Relaxed structures from a DFT study of these cases:
- an O vacancy with 2 N in place of 2 O beside it near the interface of Al2O3 on GaN(0001)
- an O vacancy near the interface of Al2O3 on GaN(0001)

They can include metastable forms and reference structures, such as a clean host or a free molecule. Learned potentials proposed many of the starting structures, and made any amorphous part.

A periodic cell (Al52Ga75H4N77O76, charge -2), relaxed in HSE06:
284
Lattice="11.4785 0 0 -0.4415 11.47 0 -0.3313 -0.3754 23.6772" pbc="T T T"
N 7.863 5.506 0.047
N 0.8 10.095 0.039
N 8.739 2.47 0.129
N 2.529 4.017 0.053
N 10.957 4.793 0.087
N 6.539 0.18 0.24
N 0.339 1.696 0.193
N 4.749 6.276 0.176
N 1.684 7.072 0.249
N 6.965 8.561 0.162
N 3.904 9.372 0.17
N 10.046 7.841 0.293
N 9.159 10.904 0.28
Ga 5.16 1.493 0.674
Ga 2.162 2.211 0.687
Ga 7.35 3.751 0.678
Ga 4.307 4.477 0.741
Ga 2.549 10.635 0.732
Ga 10.481 3.025 0.76
Ga 1.223 5.247 0.776
Ga 9.582 6.007 0.786
Ga 6.556 6.754 0.772
Ga 3.48 7.583 0.81
Ga 0.344 8.365 0.829
Ga 5.662 9.832 0.821
Ga 10.971 11.342 0.795
Ga 8.301 0.737 0.852
Ga 8.688 9.095 0.879
N 5.181 1.44 2.668
N 2.11 2.202 2.664
N 10.499 2.973 2.714
N 7.389 3.728 2.678
N 4.301 4.488 2.708
N 1.223 5.26 2.726
N 9.61 6.013 2.743
N 6.526 6.786 2.732
N 3.432 7.562 2.749
N 2.538 10.62 2.701
N 10.951 11.372 2.738
N 8.283 0.689 2.779
N 0.35 8.33 2.765
N 8.718 9.091 2.804
N 5.641 9.852 2.759
Ga 3.426 0.932 3.342
Ga 5.633 3.214 3.334
Ga 6.502 0.179 3.371
Ga 0.351 1.696 3.353
Ga 8.721 2.483 3.367
Ga 2.542 3.975 3.355
Ga 10.939 4.749 3.381
Ga 7.836 5.497 3.357
Ga 4.756 6.27 3.355
Ga 1.668 7.039 3.386
Ga 10.053 7.8 3.385
Ga 6.95 8.566 3.405
Ga 3.863 9.354 3.372
Ga 0.795 10.109 3.402
Ga 9.176 10.881 3.399
N 6.507 0.161 5.319
N 3.413 0.916 5.301
N 0.339 1.678 5.307
N 8.727 2.455 5.321
N 5.632 3.208 5.293
N 2.53 3.968 5.311
N 10.931 4.735 5.331
N 7.835 5.502 5.306
N 4.749 6.275 5.305
N 1.654 7.027 5.33
N 10.051 7.795 5.333
N 6.954 8.573 5.344
N 3.856 9.339 5.318
N 0.778 10.091 5.343
N 9.176 10.867 5.343
Ga 4.304 4.487 5.932
Ga 8.277 0.665 5.965
Ga 5.175 1.429 5.952
Ga 2.094 2.185 5.975
Ga 10.498 2.946 5.973
Ga 7.395 3.724 5.957
Ga 1.214 5.247 5.988
Ga 9.595 6.01 5.962
Ga 6.517 6.779 5.958
Ga 3.421 7.549 5.957
Ga 0.336 8.303 5.99
Ga 8.731 9.076 5.979
Ga 5.617 9.847 5.975
Ga 2.539 10.605 5.99
Ga 10.941 11.37 5.994
N -0.089 -0.118 7.942
N 8.275 0.642 7.911
N 5.161 1.418 7.892
N 2.082 2.171 7.929
N 10.501 2.921 7.922
N 7.398 3.717 7.903
N 4.299 4.487 7.868
N 1.199 5.236 7.944
N 9.58 5.998 7.901
N 6.524 6.79 7.894
N 3.412 7.542 7.89
N 0.333 8.286 7.933
N 8.743 9.068 7.921
N 5.604 9.842 7.916
N 2.526 10.587 7.934
Ga 8.723 2.426 8.545
Ga 5.616 3.205 8.507
Ga 2.553 3.957 8.542
Ga 4.748 6.283 8.521
Ga 6.957 8.587 8.537
Ga 6.494 0.159 8.56
Ga 3.406 0.896 8.587
Ga 0.331 1.646 8.633
Ga 10.879 4.723 8.561
Ga 7.82 5.51 8.578
Ga 1.675 7.033 8.601
Ga 10.048 7.761 8.582
Ga 3.841 9.301 8.605
Ga 0.774 10.056 8.618
Ga 9.18 10.854 8.584
N 5.612 3.2 10.426
N 4.774 6.285 10.421
N 6.474 0.189 10.495
N 3.378 0.885 10.532
N 8.724 2.419 10.473
N 2.578 3.951 10.491
N 10.826 4.708 10.502
N 7.787 5.508 10.538
N 1.677 6.996 10.543
N 10.037 7.725 10.519
N 6.964 8.634 10.464
N 3.823 9.286 10.538
N 9.202 10.856 10.523
N 0.324 1.611 10.621
N 0.775 9.994 10.569
Ga 1.183 5.197 10.974
Ga 5.139 1.458 11.144
Ga 7.371 3.684 11.052
Ga 4.366 4.526 11.065
Ga 6.476 6.848 11.117
Ga 8.751 9.077 11.099
Ga 5.588 9.87 11.104
Ga 8.261 0.636 11.176
Ga 2.105 2.189 11.19
Ga 10.457 2.912 11.157
Ga 0.321 8.196 11.228
Ga 2.52 10.555 11.218
Ga 9.52 5.997 11.284
Ga -0.525 11.242 11.307
Ga 3.483 7.478 11.415
H 8.296 0.586 12.714
O 0.828 5.01 12.746
O 7.31 3.288 12.856
O 4.806 4.691 12.894
O 6.512 7.42 12.885
O 9.026 8.942 12.918
O 5.271 10.022 12.913
O 4.852 1.747 12.952
O 1.856 2.484 13.014
O 10.386 2.963 13.091
O 9.005 6.123 13.134
O 0.15 7.848 13.092
O -0.281 10.706 13.105
O 2.502 10.829 13.082
Al 5.602 3.207 13.744
Al 3.992 6.122 13.721
Al 8.116 7.652 13.698
Al 0.502 3.614 13.798
Al 8.716 2.885 13.901
Al 0.837 6.385 13.879
Al 5.347 8.52 13.992
Al 4.109 11.085 13.951
Al 10.546 9.155 14.063
Al 1.105 11.024 14.33
Al 2.822 2.345 14.507
N 2.405 6.118 14.615
O 8.707 1.315 14.771
O -0.278 5.291 14.889
Al 9.363 5.746 14.941
O 6.992 8.675 14.897
O 4.176 3.408 14.983
O 4.204 9.582 15.001
O 5.626 0.483 15.063
O 9.635 7.644 15.08
O 3.159 0.696 15.165
O 6.712 2.955 15.208
O 8.965 4.035 15.156
N 4.891 6.955 15.151
O 0.681 9.497 15.203
O 9.452 10.272 15.183
O 0.497 0.707 15.278
O 1.367 3.082 15.315
Al 10.211 0.508 15.395
Al 7.103 1.17 15.623
O 7.515 5.968 15.603
Al 8.057 9.611 16.007
Al 3.226 6.665 16.086
Al 6.495 7.339 16.146
Al 7.467 4.251 16.242
Al 4.574 0.882 16.509
O 7.336 11.079 16.62
Al 0.663 2.069 16.656
Al 4.329 3.968 16.665
Al -0.025 5.341 16.662
Al 4.073 9.244 16.684
O 10.364 1.614 16.794
Al 0.899 8.785 16.839
O 2.678 8.184 16.865
O 9.699 5.796 16.954
O 0.341 7.037 16.97
Al 9.781 7.61 17.044
O 8.035 8.213 17.094
O 6.219 1.462 17.236
O 3.844 2.378 17.304
O 5.918 4.518 17.324
O 3.27 5.286 17.335
O 5.384 8.193 17.413
O 10.626 9.149 17.418
O 0.216 3.783 17.49
O 4.015 10.821 17.516
O 8.467 3.836 17.77
Al 9.493 2.476 18.023
Al 7.172 0.353 18.1
O 1.521 1.464 18.157
O 1.537 9.818 18.446
Al 9.062 5.39 18.667
O 8.516 1.189 18.779
Al 3.317 2.347 18.982
O 9.71 7.219 18.998
Al 5.898 4.651 19.134
Al 5.087 7.728 19.083
Al 10.293 9.415 19.102
Al 1.566 -0.029 19.155
Al 2.937 5.393 19.248
Al 0.35 3.535 19.326
O 5.93 10.821 19.302
O 10.568 2.281 19.44
O 2.195 3.732 19.367
O 4.67 6.044 19.386
O 1.65 6.662 19.434
Al 4.11 10.681 19.386
O -0.605 11.111 19.351
O 10.683 4.975 19.502
O 3.757 8.846 19.491
O 8.709 10.181 19.471
O 3.395 0.618 19.615
Al 1.933 8.467 19.617
Al 9.897 0.581 19.718
O 4.855 3.282 19.678
O 7.525 5.223 19.697
Al -0.209 6.706 19.8
Al 7.131 9.71 19.905
O 6.508 8.124 19.982
O 0.091 8.545 20.079
O 1.601 -0.285 21.146
O 0.553 3.638 21.284
O 3.054 5.186 21.293
O 3.987 10.649 21.348
O 9.352 0.686 21.445
O 6.737 2.099 21.374
O 3.42 2.308 21.544
Al 5.25 2.97 21.541
O 2.029 8.642 21.46
O 8.954 3.875 21.585
O 5.808 4.792 21.563
Al 7.597 5.148 21.631
O 10.8 6.354 21.562
Al 3.164 0.475 21.67
O 8.028 6.932 21.739
O 7.244 9.779 21.676
Al 2.254 3.684 21.815
Al 10.616 4.543 21.849
O 4.838 7.652 21.76
O 10.04 9.281 21.779
Al 0.484 9.598 21.752
Al 8.345 2.164 21.926
Al 6.636 8.082 21.904
Al 4.478 5.91 21.986
Al 3.656 9.01 21.976
Al 9.637 7.545 22.142
Al 8.78 10.502 22.13
H 6.242 -0.227 22.899
H -0.016 1.299 22.851
H 1.349 6.729 22.908
N 3.094 0.526 23.653
N 5.261 2.874 23.662
